Calculated properties

Calculations on rutile-phase GeO$_{2}$ (space group P42/mnm) with 2.08% of the Ge atoms replaced by Nb (7.5×10²⁰ cm⁻³) (periodic charge-neutral doping, pristine r2SCAN lattice constants, SOC not included) with LAK on r2SCAN geometries (remark: not checked against measurements) yield a mean energy of the minority-spin Nb d level in the conduction band (above the valence band edge) of 4.69 eV, a bottom of the minority-spin Nb d level in the conduction band (above the valence band edge) of 4.42 eV, a top of the minority-spin Nb d level in the conduction band (above the valence band edge) of 4.93 eV, a filling of the minority-spin Nb d level in the conduction band of 0.0 % and a share on Nb of the minority-spin Nb d level in the conduction band of 66 %.